Simulation summary

Compound; Symmetry; System; Theory; ⁶⁷Zn electric quadrupole coupling e²qQ/h [MHz]; Atomic spin population (Voronoi partitioning) [electrons]
B4 ZnO; -; N_O-V_Zn pair, charge +1, spin 1, about C1 symmetry, nucleus: Zn with 3 O at 1.92 to 1.94 Å and 1 N at 2.16 Å, 2.16 Å from the atom with the most spin; DD-PBE0 on HSE06 geometries; 31.3; 0.054
InGaZnO4; P2/m; Cr on Ga's site, Ga and Zn ordered in rows, charge +2, spin 1/2, about Cs symmetry, nucleus: Zn with 4 O at 1.95 to 2.02 Å, 3.31 Å from the atom with the most spin, mean of 2 alike; PBEsol on HSE06 geometries; -7.94; 0.003